Computed values

When an O atom (bonded to 1 In and 2 Ga; 3.17 Å from the defect) at interstitial H (charge +1; as a hydroxyl; nearest metals In at 2.6 Å, In at 2.7 Å, Ga at 3.0 Å, Ga at 3.0 Å and Zn at 3.4 Å) in a-InGaZnO₄ is calculated with r2SCAN meta-GGA (remark: such values missed their lab check; a learned potential made the glass), the C_Q(¹⁷O) is 6.03 MHz and the asymmetry parameter η of the electric field gradient tensor is 0.38.